Simulation summary

We ran r²SCAN on Mg on Zn's site at the Zn core of the 30° Shockley partial in ZnS (space group F-43m) (Burgers vector 1/6⟨112⟩, line along ⟨110⟩, glide plane (111), core structure: glide set, unreconstructed, one defect per 15.2 Å of line) (remark: this method missed its lab check in Si) and found that its binding energy to the dislocation (positive if they attract, charge 0) is 0.09 eV. We ran r²SCAN+rVV10 on rescaled rev-vdW-DF2 geometries on H_Mo in Mo(100) (site depth 1.4 Å) (vacancy formation included, H at the side of the vacancy) (remark: the same calculation in rev-vdW-DF2 missed its lab check on pure metals; metastable, as a structure with a displaced host atom lies over 1 eV lower) and found that its substitution energy (H taken from gaseous ½ H2, Mo returned to solid Mo) is 1.43 eV and its segregation energy (from the like site 4.6 Å deep, negative if this site is favored) is -1.69 eV. When one NH3 molecule in amorphous-phase GeS2 (bottleneck of one cell, d(center–nearest atom) = 2.67 Å in the unperturbed host, guest–host d_min = 2.60 Å for H···S) is calculated with r²SCAN on r²SCAN+rVV10 geometries (remark: not checked against measurements; a learned potential made the glass; one of the path's saddles is unconfirmed, so the barrier may be too low; a lower path may be missing), the barrier to permeation (highest point of the easiest path through the glass, relative to the free gas) is 0.20 eV and the barrier to diffusion (highest point of the easiest path through the glass, relative to the lowest site) is 1.24 eV. When the band of the C-C stretch of CH3 bonded to C (mixed with the C-C stretch of CH2 bonded to C and Si; one mode per cell) at the reacting site after the step O-H* + Si(nPr)Cl3 → O-Si(nPr)Cl2* + HCl on hydroxylated monoclinic HfO2(-111), with 2.3 terminal OH and 2.3 bridging OH per nm² (1.3 nm² cell) is calculated with rev-vdW-DF2 (remark: the product may have lower forms), the mean length of the stretching bonds is 1.530 Å.